Calculated properties

Al2Se2ClBr [Pmm2], under -1.2% of biaxial strain in the (001) plane (on the ordered crystal's own axes) / r²SCAN+D3(BJ) / theoretical widest gap near the Fermi level 1.486 eV / theoretical gap between filled and empty levels 1.486 eV
N5Sc3Y2 [Immm, no. 71] / MACE-MPA-0 (machine-learned potential) / volume 12.9 Å³/atom
In2GaSb3 [P3m1], (11-20) surface, 4.5 Å film / PBEsol / mean distance to the nearest neighbour 2.701 Å / distance between the film's outermost nuclei 3.043 Å / shortest distance between two atoms 2.608 Å
Ba2Cu3LuO6 [P4/mmm, no. 123] / r2SCAN / density of states within about 0.4 eV of the Fermi level 0.359 states/eV per atom